Simulation summary

Task: estimate the r²SCAN result for RhLa2Si3 (P6/mmm).
Answer: bulk modulus B 100 GPa

Task: estimate the r²SCAN result for PaGe3 (Pm-3m).
Answer: bulk modulus B 112 GPa